At the DFT-HSE06 level, a sulfur monovacancy (V_S) in trigonal CaCu₂S₂ in P3̄m1, trigonal (remark: further charges may be stable) shows a (+2/0) defect level above the top of the valence band of 0.45 eV, a (+2/0) defect level below the bottom of the conduction band of 1.97 eV, a (0/-1) defect level above the top of the valence band of 2.33 eV and a (0/-1) defect level below the bottom of the conduction band of 0.09 eV.
At the DFT-HSE06 level, La on Ba's site in Ba2TiS4 in Pnma (site 4c at 0.02 0.25 0.17) (remark: further charges may be stable) shows a (+1/0) defect level above the top of the valence band of 2.61 eV and a (+1/0) defect level below the bottom of the conduction band of 0.35 eV.